Simulation summary

At the r²SCAN level, Au2BaSr2 (space group P21/m) shows a principal EFG component Vzz at the Ba site of 10.2 ×10²¹ V/m², an EFG asymmetry (Ba) of 0.02, a Ba quadrupolar coupling constant CQ (absolute value) of 58.4 MHz and a highest pure quadrupole resonance frequency of barium of 29.2 MHz. According to r²SCAN, Co5Mn (space group Cmmm) has a heat of formation of -0.08 eV atom⁻¹.